PET-OMAD-S (machine-learned potential) predicts that Hg3Zn3Se5Te (P3m1) has a bulk modulus K of 53 GPa.